{"compound": "rhombohedral Zn2In", "space_group": "R-3m, #166", "method": "r2SCAN", "ΔH_f [eV per atom]": 0.17}
{"compound": "monoclinic SnGe2Se6", "space_group": "C2/c, #15", "method": "HSE12", "calculated minimum direct band gap [eV]": 2.452}
{"compound": "CdHg4SeTe4", "space_group": "R3m", "method": "Stillinger-Weber (force field)", "bulk modulus B_0 [GPa]": 44}
{"compound": "ZrNbAl4", "space_group": "P6/mmm", "method": "r2SCAN", "density of states N(E) averaged over approximately E_F ± 0.4 eV [states/eV per atom]": 0.706, "highest zone-center phonon frequency of the computed cell [1/cm]": 405.0}